First-principles data

r2SCAN meta-GGA gives SrPt2Ge2 (space group P4/nmm) a colour parameter L* of 82, a CIE 1976 a* coordinate of 1, a b* of 13 and a C* (CIELAB color) of 13. r2SCAN meta-GGA gives intermetallic Pd2AgAl3 (space group P4/mmm) a colour parameter L* of 76, a CIE 1976 a* coordinate of -2, a b* of -3 and a C* (CIELAB color) of 3. r2SCAN meta-GGA predicts that intermetallic Mg4Pd2In3 (space group C2/m) has a colour parameter L* of 85, a CIE 1976 a* coordinate of 2, a b* of 0.00 and a C* (CIELAB color) of 2. r2SCAN meta-GGA predicts that the scandium magnesium indium carbide Sc2MgInC (space group P4/mmm) has a colour parameter L* of 70, a CIE 1976 a* coordinate of 4, a b* of -2 and a C* (CIELAB color) of 5.